Simulation summary

## gaseous C3F6, name: hexafluoropropene
ωB97M-V//ωB97X-D3(BJ) results
C 2p character of the added electron's orbital in the geometry-optimised anion: 63 %
F 2p character of the added electron's orbital in the geometry-optimised anion: 15 %
C 2s character of the added electron's orbital in the geometry-optimised anion: 13 %
excess-electron MO fraction outside the free atoms' occupied AO shells (optimized anion): 9 %
RMS radius of the excess-electron orbital in the relaxed anion: 1.7 Å

## TaSi<sub>2</sub> (P6<sub>2</sub>22), B interstitial defect (B<sub>i</sub>)
LAK + defect scattering theory results
remark: not checked against measurements
Δρ<sub>0</sub>,avg/c in the dilute limit: 30.5 μΩ cm per at.%